DFT results

Task: estimate the WC result for In_Mg (next to 1 Se and 3 Te) in orthorhombic CdMg3SeTe3 (space group No. 25) (1 in every 12 substituted).
Answer: calculated largest energy gap near the Fermi level 1.363 eV and calculated HOMO-LUMO gap 0.000 eV